[r2SCAN] Ca1 F6 Sn1 [P312, #149], at 8 gigapascals: length of lattice vector a = 4.843 Å, lattice parameter c = 5.096 Å, crystal density = 4.376 g/cm³, mean NN distance = 1.984 Å, shortest F nearest-neighbour distance = 1.954 Å, d_max from F to its first coordination shell = 1.954 Å
[r2SCAN+rVV10] Pt6 Si4 Zr1 [P-6m2, #187]: formation enthalpy = -0.81 eV/atom
[r2SCAN] ordered Mg₀.₈Zn₀.₂Se [R3m, #160], at 3 gigapascals: εs = 6.9
[HSE06] As2 Ga3 P1 [I4/mmm, #139]: DOS near EF (about ±0.2 eV) = 0.433 states/eV per atom
[MACE-MPA-0 (machine-learned potential)] Mo2 Ti3 [R-3m, #166], biaxially strained by +2% in the (0001) plane, cell otherwise fixed: lowest zone-center optical phonon frequency (negative if imaginary) = 159.3 cm⁻¹
[HSE06] N4 Ti3 [C2/m, #12]: calculated VBM–CBM gap = 1.08 eV; vs experiment: N4 Ti3 (phase not stated): optical gap 0.93 eV
[MACE-MPA-0 (machine-learned potential)] Cu1 Li5 O4 [C2/m, #12], biaxially strained by -1.5% in the (100) plane, cell otherwise fixed: energy difference ΔE with respect to the unstrained lattice = 2.775 meV atom⁻¹, average in-plane normal stress (+ tensile, − compressive) = -3.027 GPa
[HSE06] Ti2W3 [R-3m], +1% biaxial strain in the (0001) plane: calculated VBM–CBM gap = 0.00 eV
[PBEsol] As3 B7 P2 Sb2 [R3m, #160]: Debye temperature ΘD from the average sound velocity = 649.7 K
[PBEsol] Al4 Pt1 [R-3m, #166]: lowest zone-center optical phonon frequency (negative if imaginary) = 87.00 cm⁻¹, phonon resistivity ρph perpendicular to c at T = 300 K = 7.948 μΩ·cm, ρph(300 K) along c = 8.197 μΩ·cm, electron-phonon coupling strength λ = 0.466, mean free path of electrons at 300 K = 12.67 nm
[MS-B86bl] B1 Cl2 K1 Mg1 O3 Zn1 [R3, #146]: electron band mass = 0.56 mₑ
[PBEsol] Mo1 O6 Rb1 Se1 [P312, #149], +2% [11-20] uniaxial strain: average volume per atom = 15.9 Å^3/atom
[r2SCAN] Ba1 Pb3 Se4 [Cmmm, #65], lattice fixed to that of BaPb₃S₄: mean NN distance = 3.014 Å, mean Se-site bond distance (CN = 6) = 3.046 Å
[PBEsol] Al2 La1 Zn2 [I4/mmm, #139]: DOS near EF (about ±0.2 eV) = 0.301 states/eV per atom, isotropically averaged Drude plasma energy = 4.620 eV, ab-plane unscreened plasma frequency = 5.037 eV, intraband plasma energy for polarisation parallel to the c axis = 3.645 eV, product of resistivity and electron mean free path, averaged over directions = 17.10 10⁻¹⁶ Ω m², resistivity–mean free path product in the basal plane = 15.24 10⁻¹⁶ Ω m²
[PBEsol] Ag2 O6 P1 V1 [C2/m, #12], at 2 gigapascals: average high-frequency dielectric constant = 5.350, static refractive index n(0) averaged over directions = 2.313
[r2SCAN] Hf1 Mg1 Ni4 [F-43m, #216]: bulk resistivity at room temperature = 23.5 μΩ·cm
[LDA] LuZrTi2P2 [I4mm]: DOS near EF (about ±0.2 eV) = 0.697 states/eV per atom
[OFR2] Hf1 Se4 Sr2 [I4/mmm, #139]: hole effective mass (harmonic mean over directions) = 0.666 mₑ
[MACE-MPA-0 (machine-learned potential)] Al3 Ca2 In1 O8 [Pm, #6]: GH = 64.89 GPa, Young's modulus (Voigt–Reuss–Hill average) = 168.2 GPa, highest zone-center phonon frequency of the computed cell = 699.4 cm⁻¹, energy relative to the composition-weighted average of CaAl₂O₄ and CaIn₂O₄ in their P21/m forms = 49.54 meV atom⁻¹, ν (Hill average) = 0.296, speed of sound (longitudinal, polycrystalline) = 7.376 km s⁻¹
[LC-ωPBE] pirquitasite (Ag₂ZnSnS₄) [I-4, #82], at 2 gigapascals (remark: without LO-TO splitting): ω_max(Γ) = 395 cm⁻¹
[PBEsol] C4 Cd1 Hg1 N4 S2 Se2 [C2, #5] (remark: doubtful): hole effective mass (harmonic mean over directions) = 2.647 mₑ
[r2SCAN] Ca2AlGaTa2O10 [C2]: lowest zone-center optical phonon frequency (negative if imaginary) = 45.97 cm⁻¹, average high-frequency dielectric constant = 3.775, static refractive index n(0) averaged over directions = 1.943
[r2SCAN] La1 O10 Pd4 Y3 [Pm, #6], biaxial ε∥ = +1.2%, (001) plane: d_max from Pd to its first coordination shell = 2.074 Å, strain perpendicular to the (001) plane = -1.327 %
[BLYP] Cs3 P1 S3 [R3m, #160] (remark: doubtful: it relaxed to a cell whose proportions differ from the given one's by over 8%; without LO-TO splitting): ω_max(Γ) = 402 cm⁻¹